DFT results

a single O atom inserted into amorphous W₂N (averaged over structural models) was studied in r2SCAN meta-GGA (remark: not checked against measurements; a site's energy may be too low, if the glass itself settled; a cell of the glass isn't fully settled; the settled glass's own saddles weren't calculated, which makes the barrier unsure; a most stable site has a host atom moved to another place, and a lower one may have been missed; the glass itself settled at a site, which makes this unsure; one hop may have a higher saddle; a learned potential made the glass), where its ZPVE correction to the diffusion activation energy equals 0.00 eV.